Calculated properties

r2SCAN+rVV10 gives ZnMgS2 (space group No. 115) (temperature: 300) a c-axis κ_lat at 300 K from first-principles Boltzmann transport (r²SCAN) of 15.45 W/m-K. HSE06 with spin-orbit coupling where it matters, averaged at 300 K, over all directions predicts that MgTl2F4 (space group No. 139) has a HSE06 mean hole effective mass m_h* of 1.37 mₑ. r2SCAN+rVV10 gives MgInGaTe2Se2 (space group P1) a ρ of 4.95 g/cm³, a formation energy ΔE_cp relative to the most competing phases of 42 meV atom⁻¹ and a cohesive energy (E_coh) of 3.30 eV per atom. r2SCAN gives the (10-12) surface of Mn2OsN (space group P-6m2) (no spin) a surface formation energy of 3.30 J/m2. r2SCAN gives MoW2B6 (space group No. 63) a reflectance at a wavelength of 58.4 nm from time-dependent density functional theory of 45.7 %, a reflectance at a wavelength of 30.4 nm from time-dependent density functional theory of 0.57 %, an absorption length at 58.4 nm (TDDFT) of 6.3 nm and an absorption length at 30.4 nm (TDDFT) of 19.5 nm. perturbation theory (r2SCAN) gives Ag2BeSiTe4 (space group I-4) (temperature: 600, bands: hse06, carriers: electrons, doping: 19) a high-frequency dielectric constant ε_∞ used in the AMSET calculation of 9.0. Boltzmann equation in the hybrid HSE06 gives hexagonal delafossite copper scandium oxide (temperature: 300) a mean phonon thermal conductivity at 300 K from Boltzmann transport with the HSE06 hybrid functional of 32.49 W/m-K, a lowest directional lattice thermal conductivity at 300 K from the Boltzmann transport equation with HSE06 of 24.03 W/m-K, a max-to-min anisotropy ratio of the phonon thermal conductivity at 300 K from HSE06 BTE calculations of 2.06, an avg. phonon linewidth/frequency (300 K, BTE, HSE06) of 1.14 % and a ratio of coherences' conductivity κ_C to total lattice thermal conductivity at 300 K (Boltzmann equation, HSE06) of 0.68 %. vdW-DF-cx predicts that MgSb2Te4 (space group No. 166) has a mean atomic volume of 31.1 Å³/atom. r2SCAN+rVV10 predicts that In2KPTe2 (space group No. 115) has a ρ of 4.79 g/cm³, a formation energy ΔE_cp relative to the most competing phases of 49 meV atom⁻¹ and a cohesive energy (E_coh) of 3.12 eV per atom. r2SCAN, from the optical spectrum predicts that IrLaCa2Ba (space group No. 123) has a Drude plasma energy ħω_p of 2.56 eV. r2SCAN gives NiGe (nickel germanide) (space group No. 63) a ΔE_f of -0.08 eV per atom. r2SCAN+U with the gap of HSE06, with independent particles gives Nb2CrMg2O8 (space group No. 14) a k (film, λ = 193 nm) of 1.14 and a n (film, λ = 193 nm) of 2.57. r2SCAN predicts that CaTiO3 (space group Pca21) has a r2SCAN electronic dielectric constant of 5.30. Measurements on CaTiO3 (perovskite, Pnma) find an electronic permittivity of 6.3. r2SCAN+U gives WVO4 (space group No. 7) a G of 58 GPa and a Young modulus of 156 GPa. r2SCAN gives CoFe3LuAs12 (space group No. 148) a net spin moment of 0.00 μ_B/atom. r2SCAN+rVV10 predicts that TlKSe (space group No. 156) has a mean atomic volume of 33.7 Å³/atom. r2SCAN+rVV10 predicts that Ag2BaSiTe4 (space group No. 121) has a ρ of 5.88 g/cm³, a formation energy ΔE_cp relative to the most competing phases of 16 meV atom⁻¹ and a cohesive energy (E_coh) of 3.54 eV per atom. r2SCAN with the gap of HSE06, with independent particles gives Rh4TiSc3SbTe3 (space group No. 111) (gap: HSE06, wavelength: 365, period: 100, width: 30, height: 150) a n (film, λ = 365 nm) of 3.65 and a k (film, λ = 365 nm) of 2.50. r2SCAN+U predicts that CuTa2O6 (copper(II) tantalate) (space group No. 60) (temperature: 300) has a relative weight of four-phonon processes in the scattering of heat-conducting phonons at 300 K (r2SCAN+U Boltzmann transport) of 6.1 % and a mean free path at which the normalized cumulative κ_ph reaches 0.5 at 300 K in r²SCAN+U BTE calculations of 31.1 nm. Boltzmann equation in PET-MAD, on a structure that the potential relaxed and DFT didn't gives PtCaO3 (space group No. 63) (temperature: 300) a Tr(κ_L)/3 at 300 K (BTE, ML interatomic potential) of 28.07 W/m-K, a direction-averaged LTC in the isotopically pure limit at 300 K (MLP-based phonon BTE) of 28.51 W/m-K, a phonon ⟨Γ/ω⟩ at 300 K (MLIP, BTE) of 0.71 %, a relative weight of the Wigner coherence term in κ_lat at 300 K (BTE with an ML interatomic potential) of 0.64 %, a Γ_4ph/Γ_total of heat-carrying modes (300 K, BTE, ML potential) of 5.0 % and a Λ_50 at 300 K (phonon BTE, MLIP) of 48.5 nm. r2SCAN+U gives NiBaO2 (space group No. 63) a ρ of 6.03 g/cm³ and a formation energy ΔE_cp relative to the most competing phases of 22 meV atom⁻¹. r2SCAN predicts that BeZr2Sc2Y2B11 (space group No. 187) has a net spin moment of 0.00 μ_B/atom. r2SCAN gives the (10-1) surface of Ta2W3Si10 (space group C2/m) a vacuum work function of 4.36 eV. r2SCAN+rVV10 predicts that PH2F3 (space group No. 44) has a bulk modulus K of 13 GPa.